First-principles data

rev-vdW-DF2//r2SCAN+rVV10 predicts that HfF4 adsorbed on Cl-terminated Si(100)-(2×1) with one Cl per dimer atom (coverage 0.85 per nm², reacted: HfF4Cl (with Cl from the surface, on Si)) (remark: not checked against measurements; other products may be lower) has an adsorption energy of the reacted state relative to the gas-phase molecule (negative if exothermic) of -0.46 eV.

r2SCAN+rVV10 gives a single Ga adatom on bare GaN(10-10) (remark: this method missed its lab check on metal adatoms) an E_ads (vs. isolated atom, negative = bound) of -2.514 eV.

BEEF-vdW on rescaled rev-vdW-DF2 geometries gives Si in place of one Ru atom 4.2 Å below the Ru/Si-terminated CsCl-type RuSi(110) surface (remark: the same calculation in rev-vdW-DF2 missed its lab check on pure metals) a substitution energy of Si for Ru relative to bulk Si and bulk Ru of 3.47 eV.

ωB97M-V without VV10//ωB97X-D3(BJ) gives gaseous BH2Br (name: bromoborane) (remark: not checked against measurements) an isotropic static electronic polarizability of 5.54 Å³.

HISS predicts that Al_Ga + H near the interface of amorphous Al2O3 on amorphous InGaZnO4 (6.3 Å deep in a-InGaZnO4, measured from interface 1) (remark: one site in one model; shallow levels aren't counted; includes a wider rearrangement of the stack) has a lowest-formation-energy charge state across the whole amorphous InGaZnO4 band gap of 1 e.

r2SCAN+rVV10 predicts that a shorted capacitor of polar (Pca21) Hf0.5Zr0.5O2 (111) between Ru(0001) electrodes (6 cation planes thick, ordered alloy, hcp Ru strained to fit the film, abrupt single-domain model, polarization counted from cubic fluorite, with 1/2 H added for each outermost cation at its top interface, polarized toward the top interface, at the interface that the polarization points away from) (remark: not checked against measurements) has an out-of-plane separation Δz between the film's outermost cations and the electrode's terminating plane of 2.89 Å, a first-layer buckling of the electrode of 0.15 Å, an areal charge density σ of the nearer electrode half from Bader analysis of 1.34 e/nm², a ⟨q_Bader⟩ of the film's outermost O atoms of -1.24 e and a max. height of film O above the film's terminating cation layer of 0.98 Å.

CCSD(T)//ωB97X-D3(BJ) gives gaseous AsH(tBu) (name: (tert-butyl)hydridoarsenic) (remark: not checked against measurements) an IE_v of 8.30 eV, an adiabatic IE with rearrangement upon ionization of 7.76 eV, an EA (vertical) of 1.05 eV, an EA_ad of 1.15 eV and a vertical detachment energy (VDE) of the anion of 1.14 eV.

DFT (PBEsol) gives rutile TiO2 with 4 In for Ti and 2 O vacancies in 8 formula units (lowest arrangement found, stress-free, space group Imma, the ideal rutile cell's axes a ≤ b) (remark: the same calculation in r2SCAN+rVV10 missed its lab check; the rutile cell is probably only metastable; undoped rutile TiO2 comes out much too soft) a soft-mode frequency along the a axis of 147 1/cm, a soft-mode frequency along the b axis of 147 1/cm, a polar soft-mode frequency ω_SM along c of 86 1/cm, a fractional soft-mode contribution to ε_ion along a of 0.17, a soft-mode fraction of the ionic dielectric constant along b of 0.17 and a soft-mode share of the c-axis lattice permittivity of 0.21.

r2SCAN+rVV10 predicts that Ce-doped t-ZrO2 (P42/nmc, 12.5% Ce on cation sites) (polar-phase (001) in-plane lattice, ε_∥ = -2%, this phase in its lowest-energy epitaxial orientation, single quasirandom Zr28Ce4O64 supercell) (remark: not checked against measurements) has a shortest edge length of the pseudo-cubic unit cell of 5.010 Å, a pseudocubic lattice parameter b_pc, with a_pc ≤ b_pc ≤ c_pc of 5.200 Å and a longest edge of the pseudocubic cell of 5.248 Å.

ωB97M-V/SMD//B3LYP-D4 predicts that the aqueous cleavage of the Si-O bond of Si(OSiH3)2(OH)-OSiH3 (a cluster model of SiO2) by acetic acid (3 further explicit waters, etchant at 1 mol/L, associative path) (remark: this method missed its lab check) has an electronic energy of the reactant complex relative to the isolated reactants of -50.7 kJ/mol, an electronic energy change from the isolated reactants to the first TS (silicon–oxygen bond formation and 2 hydrogen transfers) of 1.3 kJ/mol, an electronic energy of INT1 (adduct) relative to the isolated reactants of -5.2 kJ/mol, a ΔE_elec of the H-transfer transition state TS2 vs. separated reactants of 3.9 kJ/mol, an electronic energy of the second intermediate (adduct) relative to the isolated reactants of 0.7 kJ/mol and a relative electronic energy of TS3 (Si-O scission, separated reactants set to zero) of 9.1 kJ/mol.

scalar-relativistic r2SCAN predicts that a single gas-phase pair of neutral Ca and Hf atoms (lowest electronic state found, relative to the separated-atom limit) (remark: not checked against measurements) has an interaction energy at a separation of 0.3 Å of 8238.4 eV, an interaction energy at a separation of 0.35 Å of 5489.2 eV, an interaction energy at a separation of 0.4 Å of 3767.6 eV, an interaction energy at a separation of 0.45 Å of 2628.8 eV, an interaction energy at a separation of 0.5 Å of 1875.4 eV and an interaction energy at a separation of 0.6 Å of 1026.3 eV.

HSE06 ΔSCF on r2SCAN+rVV10 geometries predicts that an N atom (bonded to 2 C and Si; accepting an H bond from O) of intact adsorbed SiMe2(NMe2)2 on OH-terminated amorphous InGaZnO4 (6.9 OH nm⁻²) (adsorbate coverage of 0.86 per nm²) (remark: its lab check passed, but had no case like this; one small patch, and a learned potential made the glass; the surface is metastable, as it has a lower form; a bond of the surface opens) has a N 1s core-electron binding energy (CEBE) from the adsorbate-free substrate's vacuum level on a scale anchored to one measured line of 403.82 eV.

r2SCAN+rVV10 gives HfCp(NMe2)3 adsorbed on bare NiAl(110) (coverage 1.08 per nm², intact) a net atoms-in-molecules (Bader) charge on the adsorbate of -0.18 e and an adsorbate-induced work-function shift, Δφ of -1.83 eV.

DFT-LDA predicts that beryllium- and silicon-codoped wurtzite AlN, with 16.7% and 16.7% of cation sites occupied, respectively (σ = 0, monodomain, single SQS configuration, Al32Be8Si8N48) (remark: the same calculation in r2SCAN+rVV10 missed its lab check) has a piezoelectric modulus d33 of 5.1 pm/V, a piezoelectric modulus d31 of -2.0 pm/V, a piezoelectric modulus d15 of -2.3 pm/V and a piezoelectric strain coefficient d33,f of a laterally clamped film, along c of 3.90 pm/V.

r2SCAN ΔSCF on HSE06 geometries gives an O atom (bonded to 1 Ga at 1.88 Å, 2 Zn at 1.95 to 2.05 Å and 1 In at 2.31 Å; 5.3 Å from the defect's centre; 6.9 Å into the amorphous In3GaZn2O8 from the interface) at an O vacancy with added 2 F (charge 0; 6.6 Å into the amorphous In3GaZn2O8 from the interface) in a stack of amorphous Al2O3 on amorphous In3GaZn2O8 (remark: atoms' shifts narrowly missed their lab check; one small model of the interface; includes a wider rearrangement of the stack) a ΔE_B(O 1s) relative to the same atom in the defect-free system of 0.66 eV.

HSE06 on r2SCAN geometries gives (10-10) cleavage with P replacing N atoms at the fracture plane in hexagonal AlN (P6_3mc, No. 186) (hexagonal wurtzite, phosphorus sheet concentration 1.62 atoms per nm² or 1 for every 4 primitive 2D cells, uncharged cell, split between atomic planes spaced 1.79 Å, each surface exposing both Al and N) (remark: not checked against measurements; may depend on the slab's thickness) a relaxed ΔW_sep per P atom (bulk-to-surface E_seg, negative if embrittling) of -2.90 eV, a change in relaxed work of separation ΔW_sep/W_sep,0 relative to the pure crystal of -16.1 % and a Griffith work of fracture after relaxation (both fracture surfaces together) of 3.92 J m-2.

rev-vdW-DF2//r2SCAN+rVV10 gives the reaction Mo(MeCp)(CO)2(NO) → Mo(MeCp)(CO)2* + NO* (Mo(MeCp)(CO)2(NO) = dicarbonyl(methylcyclopentadienyl)(nitrosyl)molybdenum) on clean (110) surface of molybdenum (1.12 nm² periodic slab model) (remark: r2SCAN+rVV10 missed its lab check on barriers) an apparent activation energy relative to the separated reactants of -4.44 eV.

transition-state theory on rev-vdW-DF2//r2SCAN+rVV10 predicts that MoCl5 adsorbed on a full inhibitor layer of (dimethylamino)trimethylsilane (bound by SiMe3(NMe2) → SiC3H9* + C2H6N*; 0.7 per nm²) on dried amorphous SiO2, with strained, exposed Si and 1.4 free OH per nm² (1.45 nm² cell, gas at 10 Pa) (remark: not checked against measurements; one patch of a glass that a learned potential made; the slab has a lower form; with estimated vibrations) has a lg θ_eq for molecular adsorption at 400 °C, with no reactions considered of -7.3.

r2SCAN meta-GGA predicts that wurtzite AlN with Fe on 4.17% of the cation sites (stress-free, one quasi-random Al46Fe2N48 cell) has an ε_11^S (static, ⊥ c) of 8.03 and a static relative permittivity ε_r along c at constant strain of 9.47.

rev-vdW-DF2 predicts that SiH2F adsorbate on NbSi2(10-12), Si-terminated (remark: this method missed its lab check) has a formation energy relative to HF(g), SiH4(g) and H2(g) of -1.99 eV.

HSE06 on r2SCAN geometries gives the O atom (of those within 4 Å) whose 1s level changes most at an O vacancy holding one H (charge -1; with two electrons trapped on metals) in a-In–Ga–Zn–O with cation ratio In:Ga:Zn = 5:1:3 (remark: such values missed their lab check; a learned potential made the glass; most sites may ionize in a larger cell; most sites are probably less stable than at charge +1) a mean absolute ¹⁷O NQCC (C_Q) of 6 oxygen sites of 3.64 MHz, a smallest absolute ¹⁷O NQCC (C_Q) of 6 oxygen sites of 2.41 MHz, a greatest magnitude of C_Q = e²qQ/h for ¹⁷O among 6 sites of 5.26 MHz and a 1σ variation over 6 sites in the unsigned ¹⁷O NMR quadrupolar coupling C_Q of 1.27 MHz.

PBE0-D3(BJ)//ωB97X-D3(BJ) gives the gas-phase dissociative ionization e⁻ + InMe2(OMe) → InMe(OMe)⁺ + CH3 + 2 e⁻ (remark: not checked against measurements) a thermodynamic threshold (T = 0 K) of 9.11 eV.

B2GP-PLYP-D3(BJ)//ωB97X-D3(BJ) gives the gas-phase ion-pair formation e⁻ + Ta(NMe2)3 → Ta(NMe2)2⁺ + NMe2⁻ + e⁻ (remark: not checked against measurements; a ground state's spin is unsure) a thermodynamic threshold (T = 0 K) of 9.10 eV.

optB88-vdW//rev-vdW-DF2 gives layer of H adatoms on the Si-terminated (10-12) surface of TaSi2 (periodic surface cell of 1.53 square nanometres) (remark: not checked against measurements; the surface itself rearranges) a mean reaction energy per adsorbate for forming the adlayer from H2(g), at 15.7 nm⁻² of -0.17 eV, a mean reaction energy per adsorbate for forming the adlayer from H2(g), at 17.7 nm⁻² of -0.15 eV and a mean reaction energy per adsorbate for forming the adlayer from H2(g), at 21.6 nm⁻² of -0.09 eV.

RPBE//rev-vdW-DF2 predicts that CH3C(C)C(C)CH3* → CH3C(C)CCH3* + C* on Ru(0001) (remark: not checked against measurements) has a reaction energy E_rxn, non-interacting separate adsorbates of 0.53 eV.

a collision-limit estimate on CCSD(T)//PBE0-D3(BJ) with Lindemann falloff gives the gas-phase reaction CHCCHCO → CHCCH + CO (remark: not checked against measurements; the products need a change of spin) a log k upper limit (base 10, k in s⁻¹) at 300 °C and 100 Pa N2 of -4.3.

transition-state theory on ωB97M(2)//PBE0-D3(BJ) gives the gas-phase reaction La(dmap)3 + H2O → La(OH)(dmap)2 + Hdmap (dmap: 1-dimethylamino-2-propoxo) (remark: not checked against measurements; the saddle lies below the separated products; the reactants first form a complex; the barrier from the reactants' complex may be much higher) a log10 of the pseudo-first-order rate coefficient (s⁻¹) at 200 °C under 100 Pa of the co-reactant of 4.2, a log10 of the pseudo-first-order rate coefficient (s⁻¹) at 300 °C under 100 Pa of the co-reactant of 5.2 and a log10 of the pseudo-first-order rate coefficient (s⁻¹) at 400 °C under 100 Pa of the co-reactant of 5.9.

a collision-limit estimate on ωB97M-V//PBE0-D3(BJ) gives the gas-phase reaction [ZnMe(NEt2)]2 → 2 ZnMe(NEt2) (remark: not checked against measurements) a common logarithm of an upper bound on the high-pressure-limit rate constant in s⁻¹ at 200 °C of 6.5, a common logarithm of an upper bound on the high-pressure-limit rate constant in s⁻¹ at 300 °C of 8.8 and a common logarithm of an upper bound on the high-pressure-limit rate constant in s⁻¹ at 400 °C of 10.4.

HSE06 on r2SCAN geometries predicts that an In atom (bonded to 5 O; 3.51 Å from the defect) at an O vacancy holding two H (charge +2; as one H on metal and a hydroxyl; the missing O was bonded to 4 In; nearest metals In at 2.1 Å, In at 2.2 Å, In at 2.7 Å, In at 3.1 Å and In at 3.5 Å) in amorphous indium-zinc oxide (2:1 In:Zn) (remark: such values missed their lab check, which had only other elements; a learned potential made the glass) has a ¹¹⁵In C_Q of 355 MHz.

RPBE predicts that diffusion of the Rh vacancy in bulk RhAl (remark: the same calculation in r2SCAN missed its lab check) has a migration energy (E_m) of 3.20 eV.

PBE0-D3(BJ)//ωB97X-D3(BJ) gives the gas-phase ion-pair formation e⁻ + GeH(vinyl) → Ge(vinyl)⁺ + H⁻ + e⁻ (remark: not checked against measurements) a thermodynamic threshold (T = 0 K) of 9.10 eV.

RPBE on rescaled rev-vdW-DF2 geometries predicts that As-doped stepped Rh(211) (one dopant atom on the Rh site 2.2 Å below the surface) (remark: the same calculation in rev-vdW-DF2 missed its lab check on pure metals) has a substitutional impurity formation energy (μ_As set by gaseous AsH3 minus 3/2 H2, μ_Rh by bulk solid Rh) of -0.66 eV and a segregation energy ΔE_seg referenced to a like site 4.5 Å beneath the surface (negative values favour this site) of -0.35 eV.